First-principles data

formula	system	theory	remark	E_f [H2O(g)/CH4(g)/H2(g) reference] [eV]
COOH on Rh(211) in the presence of preadsorbed EtCp (1.7 ligands/nm²)	in-plane cell area 1.78 nm²	rev-vdW-DF2	this method missed its lab check on clean surfaces	0.81